Computed values

SnS on SnSb2Te4 by r2SCAN+rVV10 with HSE06 band edges (remark: this method failed a lab check: barrier for holes) → barrier height for holes going from SnSb2Te4 to SnS 0.132 eV
bilayer with InOBr on top of WTeSe by r2SCAN+rVV10 with HSE06 band edges (remark: this method failed a lab check: barrier for holes) → barrier height for holes going from WTeSe to InOBr 2.49 eV
bilayer with SnS on top of WSe2 by r2SCAN+rVV10 with HSE06 band edges (remark: this method failed a lab check: barrier for holes) → barrier height for holes going from WSe2 to SnS -0.152 eV
bilayer with MgI2 on top of SnS2 by r2SCAN+rVV10 with HSE06 band edges (remark: this method failed a lab check: barrier for holes) → barrier height for holes going from SnS2 to MgI2 -0.627 eV
bilayer with CdI2 on top of Cu2WS4 by r2SCAN+rVV10 with HSE06 band edges (remark: this method failed a lab check: barrier for holes) → barrier height for holes going from Cu2WS4 to CdI2 0.307 eV
bilayer with ZrSeS on top of HfSe2 by r2SCAN+rVV10 with HSE06 band edges (remark: this method failed a lab check: barrier for holes) → barrier height for holes going from HfSe2 to ZrSeS 0.357 eV
bilayer with PtS2 on top of PtSeS by r2SCAN+rVV10 with HSE06 band edges (remark: this method failed a lab check: barrier for holes) → barrier height for holes going from PtSeS to PtS2 0.185 eV
SrFI on MoSSe by r2SCAN+rVV10 with HSE06 band edges (remark: this method failed a lab check: barrier for holes) → barrier height for holes going from MoSSe to SrFI 1.64 eV
bilayer with PtS2 on top of ZrS3 by r2SCAN+rVV10 with HSE06 band edges (remark: this method failed a lab check: barrier for holes) → barrier height for holes going from ZrS3 to PtS2 0.244 eV
bilayer with MoTe2 on top of MoTeS by r2SCAN+rVV10 with HSE06 band edges (remark: this method failed a lab check: barrier for holes) → barrier height for holes going from MoTeS to MoTe2 -1.00 eV
bilayer with GeS on top of HfSe3 by r2SCAN+rVV10 with HSE06 band edges (remark: this method failed a lab check: barrier for holes) → barrier height for holes going from HfSe3 to GeS -0.197 eV